Simulation summary

With r²SCAN, we obtain for CaCu2AlS4 [I-42m] a formation energy per atom of -1.09 eV/atom. With r²SCAN, we obtain for Cd2(BO3)F [Pnma] a formation energy per atom of -2.06 eV/atom. Calculations on CeGdSbI2 [P3m1] with r2SCAN+rVV10 yield a formation energy per atom of -1.50 eV/atom. Experiment gives CrCl3·6H2O (C2/c) a formation enthalpy of -2430 kJ/mol for CrCl3(H2O)6 ([Cr(H2O)4Cl2]Cl·2H2O isomer, 298 K). With r2SCAN+U+rVV10, we obtain for CrCl3·6H2O [C2/c] a formation energy per atom of -1.19 eV/atom. With r²SCAN, we obtain for Mg6InSn [P4/mmm] a formation energy per atom of -0.12 eV/atom. Calculations on Rb3BAs2 [C2/c] with r2SCAN+rVV10 yield a formation energy per atom of -0.50 eV/atom. With r2SCAN+rVV10, we obtain for RbInP2Se7 [C2] a formation energy per atom of -0.48 eV/atom. With r2SCAN+U, we obtain for Tl2SnVF6 [Pmmn] a formation energy per atom of -2.37 eV/atom.